First-principles data

layered lithium cobalt oxide (No. 166), ε_biax = -1% in the (11-20) plane | PBEsol | lowest zone-center optical phonon frequency (negative if imaginary) 253.3 cm⁻¹
ThOS (thorium oxysulfide) (No. 129) | PBEsol | lowest zone-center optical phonon frequency (negative if imaginary) 94.57 cm⁻¹